DFT results

the reaction HBr* → Br* + H* on Si-terminated C54-TiSi2(111) / RPBE//rev-vdW-DF2 (remark: not checked against measurements) / ΔE_rxn (species adsorbed separately) -0.99 eV